Computed values

| formula | symmetry | method | remark | magnetic moment [Bohr magnetons per atom] |
|---|---|---|---|---|
| LuHf2TaC4 | R-3m | r2SCAN | the magnetic order is undecided | 0.00 |
| Al2CTe | I-42d | r2SCAN | - | 0.00 |
| intermetallic Sr$_{4}$In | Pbcm | r2SCAN | the magnetic order is undecided | 0.20 |
| Ru$_{4}$Ga$_{3}$As$_{3}$ (ruthenium gallium arsenide) | C222 | r2SCAN+rVV10 | - | 0.00 |
| ScCu$_{2}$P$_{2}$ (scandium copper phosphide) | I4/mmm | r2SCAN | - | 0.00 |
| SrNiIrGaGe | P4/nmm | r2SCAN | - | 0.00 |
| TmRu$_{2}$Si$_{2}$ (thulium ruthenium silicide) | I4/mmm | r2SCAN | 4f moments left out | 0.00 |
| Sc$_{5}$Te$_{6}$Se$_{2}$ | C2/m | r2SCAN+rVV10 | - | 0.00 |